DFT results

Formula & Space group & Case & Method & Remark & Result \\
\hline
CsUZrTe5 & Pmma & +2.25% shear strain between [001] and [010] & HISS & doubtful & net magnetic moment μ 0.30 μB per atom \\
tetragonal Pt8Sn & I4/mmm, tetragonal & - & SG4 & - & N(E) within ~0.2 eV of EF 0.978 states/eV per atom \\